Computed values

crystal & space group & case & functional & remark & result & experiment \\
\hline
D019 Ti3Al & - & titanium-site lead (Pb_{Ti}), 1 of 18 replaced & r2SCAN & - & substitution energy E_sub 0.88 eV & - \\
tetragonal Fe2B & - & - & optB86b-vdW & - & magnetic moment per atom 1.11 μB per atom & saturation moment per atom 1.27 μB (CuAl2 type) \\
Ru7Rh2Pt & P-6m2, No. 187 & - & LDA & doubtful: it includes the strain energy of another functional's geometry & ΔE_f 0.02 eV/atom & - \\
K2MgZrSe4 & P2/m, No. 10 & - & MVS & doubtful & electron band mass 0.60 m0 & - \\
Mg3Y4Ru2 & P2/m & neutral Ru-on-Mg antisite (10-fold site), 36-atom cell & r2SCAN+SOC & - & density of states within about 0.4 eV of the Fermi energy 0.730 states/eV per atom & - \\
Zr3Se4Te2 & - & tellurium-site sulfur (S_{Te}) in a sheet, doped with 10% sulfur & TASK & - & VBM depth below vacuum 5.38 eV & - \\
Sc6InGa & P4/mmm & Sn substituting for Ga, 1 in 4 & PBEsol & - & substitution energy E_sub -0.50 eV & - \\
KCl3 & P-1 & (001) surface, 15.2 Å film & LDA & doubtful: it includes the strain energy of another functional's geometry & E_surf 0.12 J m⁻² & - \\
reidite (ZrSiO4) & I41/a & Ir substituting for Zr, 1 in 8 & r2SCAN & - & total spin magnetic moment of the cell 1 μ_B; largest atomic spin magnetic moment 0.557 μ_B & - \\
HfZr2TaSe8 & C2/m & neutral Se vacancy (site 1 of 4), 24-atom cell & HSE06+D3(BJ) & - & density of states within about 0.4 eV of the Fermi energy 0.211 states/eV per atom & - \\
Mn2FeGa & - & (110) slab, thickness ~8 Å, Sn replacing the outermost Ga atoms & r2SCAN & - & theoretical energy gap 0.00 eV & - \\
Zr4NiZn3 & P4/mmm & (110) surface, 11.5 Å film & HISS & - & theoretical energy gap 0.00 eV & - \\
Rb4I3BrF4 & Amm2, No. 38 & - & HSE06 & - & RbIF–RbBrF mixing energy (I4/mmm endmembers as reference) -8.791 meV per atom & - \\
AgAl3 & P4/nmm, No. 129 & (110) slab, 8.1 Å thick layer & mBEEF & - & theoretical energy gap 0.00 eV & - \\
CdHg2Te3 & Pmm2 & neutral Hg interstitial, 24-atom cell, from the pure elements & HSE06 & doubtful: it includes the strain energy of another functional's geometry & formation energy E_f 1.56 eV & - \\
V2CrS6 & C2/m, No. 12 & two-dimensional crystal, 1-layer slab & rVV10 & - & magnetic moment per atom 0.22 μB per atom & - \\
Ba2AuTe2F2 & P-4m2 & neutral F vacancy (site 1 of 2), 28-atom cell & HSE12 & - & density of states within about 0.4 eV of the Fermi energy 0.350 states/eV per atom & - \\
BaNb7O9 & P4/mmm & Cd substituting for Nb (site 3 of 3), 14.3% Cd & vdW-DF2 & - & density of states within about 0.4 eV of the Fermi energy 0.373 states/eV per atom & - \\
ZrNiGe & Pnma, No. 62 & (001) slab, 10.9 Å thick layer & r2SCAN+rVV10 & - & work function 3.54 eV & - \\
ZrTi3N2 & Amm2 & (010) surface, 3.5 Å film & LDA & - & density of states within about 0.2 eV of the Fermi energy 0.774 states/eV per atom & - \\
Hf2SnS5Se & - & hafnium-site zirconium (Zr_{Hf}) (next to 6 S) in a sheet, 1 of 6 replaced & HSEsol & - & theoretical largest gap near E_F 1.552 eV; theoretical HOMO-LUMO energy gap ΔE_HL 1.552 eV & - \\
Y2I3 & C2/m, No. 12 & yttrium-site lanthanum (La_{Y}) (9-fold site), 1 of 12 replaced & HISS & - & theoretical largest gap near E_F 0.940 eV; theoretical HOMO-LUMO energy gap ΔE_HL 0.940 eV & - \\
Zr2AuAg & P4/mmm & (110) surface, 8.6 Å film & r2SCAN & - & work function 3.69 eV & - \\
Sn3Ge3Si10 & Cm & As substituting for Ge (site 1 of 3), 1 in 6 & PBEsol & - & density of states within about 0.4 eV of the Fermi energy 0.171 states/eV per atom & - \\
SrRuO3 & I4/mcm, No. 140 & ruthenium-site chromium (Cr_{Ru}), 1 of 8 replaced & BEEF-vdW & - & density of states within about 0.4 eV of the Fermi energy 0.469 states/eV per atom; spin polarization ratio near the Fermi energy -4.08 %; total spin magnetic moment of the cell 16.18 μ_B; largest atomic spin magnetic moment 2.415 μ_B & - \\
BaAgSF & P4/nmm, No. 129 & (100) slab, 8.4 Å thick layer & BEEF-vdW & - & EA 2.85 eV & - \\
Rb2ZnP2Se6 & P-1, No. 2 & selenium-site antimony (Sb_{Se}) (site 5 of 6), 1 of 24 replaced & LDA & - & total spin magnetic moment of the cell 1 μ_B; largest atomic spin magnetic moment 0.697 μ_B & - \\
BaZn2Al & R3m, No. 160 & neutral antisite aluminum on the zinc sublattice (Al_{Zn}) (site 1 of 2), 32-site supercell, all Δμ = 0 relative to the elemental phases & WC & doubtful: it includes the strain energy of another functional's geometry & formation energy E_f -0.22 eV & - \\
Ta4Mo3Ir & Pmmm, No. 47 & - & HISS & - & density of states within about 0.4 eV of the Fermi energy 0.409 states/eV per atom & - \\
TiTa6W5 & Immm, No. 71 & - & EAM (force field) & without LO-TO splitting & highest optical phonon frequency at Γ 263 cm^-1 & - \\
CrIr2 & Cmcm, No. 63 & (001) slab, 6.4 Å thick layer & PBEsol & - & work function 5.28 eV & - \\
Rh2Au3Zn4 & P-3m1, No. 164 & (10-10) slab, 14.8 Å thick layer & vdW-DF3-opt1 & - & work function 4.88 eV & - \\